Simulation summary

## W8Ru in I4/mmm, (100) surface, 9.4 Å film
r2SCAN+SOC results
density of states within about 0.2 eV of the Fermi level: 0.900 states/eV per atom

## Al$_{4}$LaY$_{5}$(110) slab in P4/mmm, 5.0 Å film
HSE06 results
remark: doubtful
density of states within about 0.2 eV of the Fermi level: 0.644 states/eV per atom

## AsTaTe in Immm
r2SCAN results
density of states within about 0.2 eV of the Fermi level: 0.457 states/eV per atom

## CrPd8 in I4/mmm, (100) surface, 8.2 Å film
r2SCAN+rVV10 results
remark: not the ground state
density of states within about 0.2 eV of the Fermi level: 1.590 states/eV per atom
spin polarisation near the Fermi level: 47.04 %
largest spin moment on one atom: 3.367 μB

## Cu$_{4}$Si$_{2}$Ti$_{3}$(10$\bar{1}$0) slab in P$\bar{6}$2m, 5.2 Å film
r2SCAN results
density of states within about 0.2 eV of the Fermi level: 0.899 states/eV per atom

## CaBe2Ge2-type As$_{2}$CeNi$_{2}$(100) slab, 4.2 Å film
HSE06 results
density of states within about 0.2 eV of the Fermi level: 0.443 states/eV per atom

## Mn(0001) slab in P6$_{3}$/mmc, 5.9 Å film
LDA results
density of states within about 0.2 eV of the Fermi level: 1.794 states/eV per atom

## rock-salt InAs in Fm-3m, (110) surface, 12.0 Å film
PBEsol results
density of states within about 0.2 eV of the Fermi level: 0.561 states/eV per atom

## Ba2Mg2ScBi4 in C2/m
HSE06 results
density of states within about 0.2 eV of the Fermi level: 0.175 states/eV per atom

## RuS in P4/nmm, sheet, 4 layers
HSE06+D3(BJ) results
density of states within about 0.2 eV of the Fermi level: 0.209 states/eV per atom

## Fe$_{3}$Si$_{4}$ in C2/m
r2SCAN results
density of states within about 0.2 eV of the Fermi level: 0.441 states/eV per atom
spin polarisation near the Fermi level: -21.02 %
largest spin moment on one atom: 1.948 μB

## Pd2NiSb6 in P-31m, (10-10) surface, 11.4 Å film
PBEsol results
density of states within about 0.2 eV of the Fermi level: 0.550 states/eV per atom

## MoRhZr2 in #225
OFR2 results
density of states within about 0.2 eV of the Fermi level: 0.820 states/eV per atom
mean Fermi velocity: 3.795 10⁵ m/s

## Al$_{3}$Hf$_{3}$Pd$_{2}$Rh(10$\bar{1}$0) slab in P$\bar{6}$2m, 18.6 Å film
HSE06 results
density of states within about 0.2 eV of the Fermi level: 0.446 states/eV per atom

## Fe$_{3}$SiV$_{2}$(10$\bar{1}$0) slab in P6$_{3}$/mmc, 12.0 Å film
vdW-DF2 results
remark: doubtful
density of states within about 0.2 eV of the Fermi level: 1.388 states/eV per atom
spin polarisation near the Fermi level: -8.04 %
largest spin moment on one atom: 2.461 μB

## Al$_{3}$Ga$_{7}$(110) slab in C2/m, 11.5 Å film
r2SCAN+D4 results
density of states within about 0.2 eV of the Fermi level: 0.339 states/eV per atom

## CoGeMo, (001) film, about 14 Å thick (on the ordered crystal's own axes), with Hf for the outermost Mo
PBEsol results
density of states within about 0.2 eV of the Fermi level: 1.025 states/eV per atom
spin polarisation near the Fermi level: 3.33 %
largest spin moment on one atom: 0.261 μB

## MgCoAs in Pnma, (110) surface, 8.4 Å film
PBEsol results
density of states within about 0.2 eV of the Fermi level: 0.711 states/eV per atom
spin polarisation near the Fermi level: -20.59 %
largest spin moment on one atom: 0.918 μB

## Au$_{2}$La$_{3}$Si$_{4}$(010) slab in C2/m, 4.2 Å film
BEEF-vdW results
density of states within about 0.2 eV of the Fermi level: 0.512 states/eV per atom

## Ru(11$\bar{2}$0) slab in R$\bar{3}$m, 6.7 Å film
WC results
density of states within about 0.2 eV of the Fermi level: 1.296 states/eV per atom

## Mo$_{3}$W$_{4}$(11$\bar{2}$0) slab in R3m, 6.7 Å film
r2SCAN results
density of states within about 0.2 eV of the Fermi level: 0.823 states/eV per atom

## LaBi3, (100) film, about 9 Å thick ({110} on the underlying tetragonal axes), with Mg for the outermost Bi
HSE06 results
density of states within about 0.2 eV of the Fermi level: 0.471 states/eV per atom

## C$_{5}$Ti$_{6}$(110) slab in C2/m, 13.1 Å film
vdW-DF3-opt1 results
density of states within about 0.2 eV of the Fermi level: 0.440 states/eV per atom

## Cu$_{2}$NiRh(100) slab in I$\bar{4}$m2, 7.3 Å film
r2SCAN results
density of states within about 0.2 eV of the Fermi level: 0.834 states/eV per atom
spin polarisation near the Fermi level: -48.07 %
largest spin moment on one atom: 0.931 μB